First-principles data

With r2SCAN+rVV10//rev-vdW-DF2, we obtain for Mo(N(CH3)2)4* → Mo(CH3NCH2)(N(CH3)2)3* + H* on Si-precovered Mo(321) (5.4 Si/nm²) (cell cross-section 1.67 nm^2) (remark: the same calculation in rev-vdW-DF2 missed its lab check on clean surfaces' barriers; the clean surface was searched harder than the layer; it binds differently on the clean surface) an ETS(covered) − ETS(clean), both relative to the gas phase of 3.47 eV.